Simulation summary

According to DFT (r2SCAN), RuTa2B2 (space group #128) has a unscreened plasma energy of free electrons of 3.20 eV, a least unscreened plasma energy over polarisations of 3.08 eV, a sunlight absorbed by an opaque piece of 44 %, a daylight through a 10 nm film of 22 %, a width of hyperbolic range of 0.00 eV and a mean interband ε2 from 800 to 2500 nm of 39.
At the DFT (r2SCAN) level, AuY2O2 (space group #139) shows a unscreened plasma energy of free electrons of 4.18 eV, a least unscreened plasma energy over polarisations of 0.47 eV, a lowest plasmon of 2.16 eV, a width of clear window above plasmon of 0.22 eV, a sunlight absorbed by an opaque piece of 54 % and a daylight through a 10 nm film of 88 %.
At the DFT (r2SCAN) level, Sr2PtIn (space group Amm2) shows a unscreened plasma energy of free electrons of 3.71 eV, a least unscreened plasma energy over polarisations of 2.28 eV, a lowest plasmon of 6.47 eV, a plasmonic quality −ε1/ε2 at 633 nm of 0.51, a sunlight absorbed by an opaque piece of 43 % and a daylight through a 10 nm film of 47 %.
At the DFT (r2SCAN) level, ordered W0.5Mo0.5CoP2 (space group #187) shows a unscreened plasma energy of free electrons of 4.23 eV, a least unscreened plasma energy over polarisations of 4.11 eV, a lowest plasmon of 22.16 eV, a sunlight absorbed by an opaque piece of 49 %, a daylight through a 10 nm film of 27 % and a width of hyperbolic range of 0.00 eV.